Simulation summary

Calculations on the reaction CH3CH(CH3)OH* → CH3C(CH3)OH* + H* on Ru(0001) precovered with 2.9 PF3 per nm² (1.02 nm² cell) with harmonic transition-state theory on RPBE//rev-vdW-DF2 (remark: any barrier to entering the layer is left out; may be too fast, as any rise to the separated fragments isn't counted) yield a log₁₀ of the reaction probability per gas-surface collision at 300 °C, without blocking by the layer of -14.6.

With harmonic transition-state theory on rev-vdW-DF2, we obtain for the reaction Ir(MeCp)(cod)* → Ir(cyclo[CCH2CH2CHCHCH2CH2CH])(MeCp)* + H* on Ir(111) precovered with 5.6 CO per nm² (1.61 nm² cell, cod: 1,5-cyclooctadiene) (remark: this method missed its lab check on clean surfaces' barriers; any barrier to entering the layer is left out; may be too fast, as any rise to the separated fragments isn't counted) a log₁₀ of the reaction probability per gas-surface collision at 300 °C, without blocking by the layer of -0.4.

Calculations on the elementary step HCHO* → HCO* + H* on (CH3)3CN-covered Mo(110) with 2.9 preadsorbed (CH3)3CN per nm² (cell cross-section 1.75 nm^2) with harmonic transition-state theory on rev-vdW-DF2 (remark: this method missed its lab check on clean surfaces' barriers; any barrier to entering the layer is left out) yield a log₁₀ of the reaction probability per gas-surface collision at 300 °C, without blocking by the layer of 0.0.